1. ligand-exchange intermediate for Ga(C2H5)2F(g) + Zn(C2H5)2(g) → Ga(C2H5)3(g) + Zn(C2H5)F(g), singlet state, old and new bonds both present: ωB97X-D3(BJ) scissile Ga–F bond distance 1.94 Å, Mayer bond order of the Ga–F bond broken in the reaction 0.46, scissile Zn–C bond distance 2.14 Å, Mayer bond order of the Zn–C bond broken in the reaction 0.56, separation of the gallium and carbon atoms between which the reaction forms a bond 2.23 Å, Ga-C MBO (bond formed on reaction) 0.45